## HfZrSe6, sheet, +2% biaxial strain in its plane
PBE results
remark: doubtful
E$_{vac}$ − E$_{CBM}$: 4.80 eV

## Cd$_{2}$SSe, atomically thin sheet
HSE03 results
remark: doubtful
E$_{vac}$ − E$_{CBM}$: 4.31 eV

## tungsten diselenide, atomically thin sheet
PBE results
E$_{vac}$ − E$_{CBM}$: 3.54 eV

## GeBi2Se2Te2, sheet
HSE06 results
remark: doubtful
E$_{vac}$ − E$_{CBM}$: 4.53 eV

## InSb$_{3}$Te$_{6}$, atomically thin sheet
r²SCAN+D4 results
remark: doubtful
E$_{vac}$ − E$_{CBM}$: 4.59 eV

## Ge4Te3S, sheet, +0.8% biaxial strain in its plane
MS2 results
E$_{vac}$ − E$_{CBM}$: 3.51 eV

## zinc cadmium bromide (Zn$_{3}$CdBr$_{8}$), atomically thin sheet, at the lattice parameters of Zn$_{3}$CoBr$_{8}$
PBEsol results
E$_{vac}$ − E$_{CBM}$: 3.40 eV

## MoSSe, atomically thin sheet, uniaxial strain ε$_{yy}$ = +0.75%, y in-plane and ⊥ shortest lattice vector
HSE06@PBE results
remark: doubtful
E$_{vac}$ − E$_{CBM}$: 3.89 eV

## CaH4CdO4, sheet
rVV10 results
E$_{vac}$ − E$_{CBM}$: 2.04 eV

## tungsten molybdenum oxide (WMoO$_{6}$), atomically thin sheet
HSE06@PBE results
remark: doubtful
E$_{vac}$ − E$_{CBM}$: 6.42 eV

## W2MoS5Se, sheet, +1% uniaxial strain along a shortest lattice vector
PBEsol results
remark: doubtful
E$_{vac}$ − E$_{CBM}$: 4.12 eV

## cadmium iodide, atomically thin sheet
LDA results
E$_{vac}$ − E$_{CBM}$: 4.30 eV